Computed values

(001) α-WB surface [I41/amd] by r2SCAN -> surface formation energy 2.72 J/m2
GaFeBi2O6 [P1] by HSE06 (remark: without scattering by spins) -> a-axis lattice thermal conductivity at 300 K (BTE, HSE06) 2.47 W m-1 K-1, lattice thermal conductivity along the b axis at 300 K from the Boltzmann transport equation with HSE06 2.29 W m-1 K-1, lattice thermal conductivity along the c axis at 300 K (BTE, HSE06) 2.25 W m-1 K-1, mean lattice contribution to the thermal conductivity at 300 K with all elements monoisotopic (Boltzmann equation, HSE06) 2.51 W m-1 K-1, largest principal value of the lattice thermal conductivity tensor at 300 K (HSE06, phonon BTE) 3.47 W m-1 K-1
(100) BeCu2SiTe4 surface [I-4] by r2SCAN+rVV10 -> surface formation energy 0.79 J/m2
TiMoB [Cmcm] by r2SCAN -> mean atomic volume 12.2 Å^3/atom
TaNbB3 [Cmcm] by r2SCAN -> compression modulus 300 GPa
(110) TbCsTe4 surface [P4/nbm] by r2SCAN -> surface formation energy 0.32 J/m2
TlZr3S [Pm-3m] by r2SCAN, for the best-conducting or the mean polarisation (remark: above a zero of ε1 at 1.11 eV that is too damped to count) -> Epl of the lowest plasmon mode (best-conducting or average polarization) 8.62 eV
(100) defect chalcopyrite Ga2HgTe4 surface by r2SCAN -> surface formation energy 0.34 J/m2
(212) CuAu-I-type PdMn surface by r2SCAN -> surface formation energy 1.85 J/m2
(001) WTiB2 surface [Amm2] by r2SCAN -> surface formation energy 3.79 J/m2
CuRhBa2 [P63/mmc], pair: Cu Rh by PET-MAD, in a cluster expansion on structures that the potential relaxed and DFT didn't -> order–disorder transition temperature from an MLIP-based cluster expansion 260 K, complete disordering temperature (MLIP-based cluster expansion) 430 K, cluster-expansion antisite content at 1000 K based on a machine-learning force field 49.2 %, chemical ordering energy from a cluster expansion fitted to a machine-learning potential 9 meV per atom
Mg5Au4Bi [P4/mmm] by r2SCAN -> mean atomic volume 19.3 Å^3/atom
Mn [Im-3m] by r2SCAN+rVV10 -> mass per unit volume 6.19 g/cm3, formation energy ΔEcp relative to the most competing phases 0 meV per atom, E_coh 3.46 eV atom⁻¹, Fermi-level density of states 0.70 per eV per atom [observed: density 6.28 g/cm³ (δ); Mn (I-43m): cohesive energy 283.3 kJ/mol]
Ga4ZnAs4S [R3m] by HSE06 with spin-orbit coupling where it matters, over all directions -> CBM effective mass 0.09 m0
(001) RbYTe2O6 surface [Pnma] by r2SCAN -> surface formation energy 0.37 J/m2
TiAgF6 [P-1] by HSE06 -> computed minimum direct band gap 3.08 eV, mass per unit volume 3.55 g/cm3, formation energy ΔEcp relative to the most competing phases -22 meV per atom
(110) HgTeSe2 surface [P42/ncm] by r2SCAN+rVV10 -> surface formation energy 0.30 J/m2
(010) W4Nb surface [C2/m] by r2SCAN -> WF 4.70 eV
KBO2 [R-3c] by r2SCAN -> phonon thermal conductivity κph in the direction where it is highest, from the Boltzmann equation with r2SCAN at 300 K 1.13 W m-1 K-1
CuIrHf [Cmcm] by r2SCAN -> mass per unit volume 14.97 g/cm3, formation energy ΔEcp relative to the most competing phases 27 meV per atom, E_coh 6.47 eV atom⁻¹, Fermi-level density of states 0.58 per eV per atom
cubic HfPbO3 by r2SCAN -> G 94 GPa, Young's modulus (Y) 240 GPa
Sr3Na [Pm-3m] by r2SCAN (remark: the magnetic order is undecided) -> maximum on-site magnetic moment 0.04 μB, saturation magnetisation μ_0M_s 0.02 T, absolute spin polarisation at the Fermi level 17 %, E(lowest non-FM order) − E(FM) 0.0 meV per magnetic atom
GaMo5C2 [Immm] by r2SCAN -> mass per unit volume 9.25 g/cm3, formation energy ΔEcp relative to the most competing phases 147 meV per atom, E_coh 5.80 eV atom⁻¹, Fermi-level density of states 0.61 per eV per atom
(210) orthorhombic Ba2SiO4 surface [Pnma] by r2SCAN -> surface formation energy 0.81 J/m2